Computed values

| Compound | Symmetry | Functional | Mean imaginary part of the interband dielectric function from 800 to 2500 nm |
|---|---|---|---|
| palladium silver selenide Pd4AgSe | P21/m, #11 | DFT-r2SCAN | 40 |
| rhodium tin boride Rh3SnB | R-3m, #166 | DFT-r2SCAN | 37 |
| hafnium vanadium nitride HfVN | P4/nmm, #129 | DFT-r2SCAN | 23 |
| intermetallic CaMgGa3 | I-4m2, #119 | DFT-r2SCAN | 21 |